Simulation summary

beta-Si₃N₄ (No. 176), Os_Si center, spin magnetic moments of 1 and 0 μB in charge states +1 and 0, respectively by r2SCAN (remark: such values missed their lab check) → full width at half maximum of the emission band at 0 K for electron capture at charge +1 0.49 eV
Si, Wᵢ center, spin magnetic moments of 1 and 0 μB in charge states +1 and 0, respectively by HISS (remark: such values missed their lab check) → full width at half maximum of the emission band at 0 K for electron capture at charge +1 0.11 eV, luminescence band width at 0 K for capture of a hole by the defect with charge 0 0.12 eV
monoclinic Ga₂O₃, As_O center, 3-coordinate O site, mean O–Ga bond length 1.91 Å, spin-only moments 1 μB (charge +2) and 0 μB (charge +1), charge +1 in a higher-lying local minimum by HSE06 (remark: one charge is never the lowest (negative U); such values missed their lab check) → full width at half maximum of the emission band at 0 K for electron capture at charge +2 0.50 eV
GaN, technetium-for-gallium substitution, net spin 2 μB at charge +2 and 1 μB at charge +1 by HISS (remark: such values missed their lab check) → full width at half maximum of the emission band at 0 K for electron capture at charge +2 0.43 eV, luminescence band width at 0 K for capture of a hole by the defect with charge +1 0.43 eV
diamond-cubic Ge (Fd-3m), vacancy of Ge, net spin 1 μB at charge -1 and 2 μB at charge -2, in a metastable form at charge -1 by HSE06 (remark: the spin is unsure; less sure for a partly filled level; depends on the cell's size; such values missed their lab check) → full width at half maximum of the emission band at 0 K for electron capture at charge -1 0.04 eV, luminescence band width at 0 K for capture of a hole by the defect with charge -2 0.04 eV
monoclinic HfO₂ (No. 14), nearest-neighbor C_O–Hᵢ pair, 4-coordinate O site, mean O–Hf bond length 2.20 Å, spin-only moments 1 μB (charge 0) and 0 μB (charge -1), charge 0 in a higher-lying local minimum by HISS (remark: one charge is never the lowest (negative U); the host also self-traps holes; such values missed their lab check) → luminescence band width at 0 K for capture of a hole by the defect with charge -1 0.53 eV
bixbyite In₂O₃ (No. 206), Cu_In center, 6-coordinate In site, mean In–O bond length 2.19 Å, spin-only moments 2 μB (charge 0) and 1 μB (charge -1), charge 0 in a higher-lying local minimum by DD-r2SCAN (remark: the host also self-traps holes; such values missed their lab check) → luminescence band width at 0 K for capture of a hole by the defect with charge -1 0.42 eV
monoclinic ZrO₂, W_Zr center, spin magnetic moments of 0 and 1 μB in charge states +2 and +1, respectively by HISS (remark: the host also self-traps holes; such values missed their lab check) → luminescence band width at 0 K for capture of a hole by the defect with charge +1 0.57 eV
alpha-Al2O3 (R-3c), Se on O's site, net spin 1 μB at charge +3 and 0 μB at charge +2, in a metastable form at charge +3 by DD-r2SCAN (remark: one charge is never the lowest (negative U); such values missed their lab check) → full width at half maximum of the emission band at 0 K for electron capture at charge +3 0.76 eV
AlN, Cd_Al center, spin magnetic moments of 1 and 0 μB in charge states 0 and -1, respectively by DD-r2SCAN (remark: such values missed their lab check) → full width at half maximum of the emission band at 0 K for electron capture at charge 0 0.50 eV, luminescence band width at 0 K for capture of a hole by the defect with charge -1 0.45 eV
low quartz (SiO₂), C_Si center, spin magnetic moments of 1 and 0 μB in charge states -1 and -2, respectively by DD-r2SCAN (remark: it has rearranged away from the named sites; one charge is never the lowest (negative U); the same atoms are lower as another defect; such values missed their lab check) → luminescence band width at 0 K for capture of a hole by the defect with charge -2 0.79 eV
HfZrO₄ (No. 7), Mn_Hf center, spin magnetic moments of 4 and 5 μB in charge states -1 and -2, respectively by HISS (remark: the host also self-traps holes; such values missed their lab check) → luminescence band width at 0 K for capture of a hole by the defect with charge -2 0.58 eV
InGaZnO4 (P2/m), P on O's site, with its cations ordered, on the O site with 2 Ga + 2 Zn neighbours at a mean 2.03 Å, net spin 1 μB at charge +2 and 0 μB at charge +1 by HSE06 (remark: one charge is never the lowest (negative U); such values missed their lab check) → full width at half maximum of the emission band at 0 K for electron capture at charge +2 0.46 eV
c-BAs, V_B center, spin magnetic moments of 1 and 0 μB in charge states -2 and -3, respectively by r2SCAN (remark: such values missed their lab check) → luminescence band width at 0 K for capture of a hole by the defect with charge -3 0.10 eV
zinc-blende SiGe (No. 216), nearest-neighbor C_Si–V_Si pair, alloy with ordered site occupancy, spin-only moment 0 μ_B at charge state 0, 1 μ_B at charge state -1 by HISS (remark: the same atoms are lower as another defect; the spin is unsure; such values missed their lab check) → full width at half maximum of the emission band at 0 K for electron capture at charge 0 0.10 eV, luminescence band width at 0 K for capture of a hole by the defect with charge -1 0.09 eV
4H-SiC, V_Si center, at the k site of the Si sublattice, magnetization 3 μB (charge state -1) and 2 μB (charge state -2), metastable geometry in charge state -1 by HSE06 (remark: such values missed their lab check) → full width at half maximum of the emission band at 0 K for electron capture at charge -1 0.33 eV, luminescence band width at 0 K for capture of a hole by the defect with charge -2 0.38 eV